Calculated properties

C7H4BrN [P21/c] was studied in r2SCAN+rVV10, where its mean atomic volume equals 12 Å³/atom.
AgTiS2 [P63/mmc] was studied in r2SCAN, where its mean atomic volume equals 19 Å³/atom.